First-principles data

formula	space group	method	result
Mg3HgSe4	Pmn2_1	r2SCAN+rVV10	rms atomic displacement of magnesium per Cartesian direction at 0 K 0.062 Å; rms atomic displacement of mercury per Cartesian direction at 0 K 0.046 Å; rms atomic displacement of selenium per Cartesian direction at 0 K 0.047 Å
Ce4TiO4S4	C2/m	r²SCAN	average volume of cerium atoms by Bader partitioning 18.4 Å3; average volume of titanium atoms by Bader partitioning 8.8 Å3; average volume of oxygen atoms by Bader partitioning 12.0 Å3; average volume of sulfur atoms by Bader partitioning 31.2 Å3
CoMnCr2O6	R3	r²SCAN	Curie point T_c 234 K; MFA critical temperature T_c 320 K; Weiss temperature θ_W -203 K; bandwidth of the spin-wave dispersion 78 meV; magnon stiffness constant D 154 meV Å²; A_ex 3.8 pJ/m
Zr2MnIr	P4/mmm	r2SCAN with spin–orbit coupling	m_L(Zr) with spins along the c direction -0.014 μB; m_L(Mn) with spins along the c direction 0.007 μB; orbital moment μ_L of Mn for spins parallel to the a axis 0.003 μB
La4As2O4S5	P1	r2SCAN with spin–orbit coupling	undoped electrical conductivity over relaxation time along the best-conducting direction at 900 K 7.3e-05 ×10¹⁸ per Ω m s; σ/τ (no doping, second principal direction, T = 900 K) 1.3e-05 ×10¹⁸ per Ω m s; electrical conductivity divided by relaxation time (undoped, third-best conducting axis, 900 K) 3.2e-06 ×10¹⁸ per Ω m s
Ba2MnReO6	Fm-3m	r²SCAN	magnon stiffness constant D 277 meV Å²; A_ex 3.2 pJ/m
ZrTi4Fe5	P4/mmm	r²SCAN	Curie point T_c 1200 K; MFA critical temperature T_c 1490 K; Weiss temperature θ_W 1450 K; bandwidth of the spin-wave dispersion 678 meV
SrMgPtZn2	Imm2	r²SCAN	electric field gradient V_zz at Pt -14.8 ×10²¹ V/m²; asymmetry parameter η of the Pt EFG tensor 0.82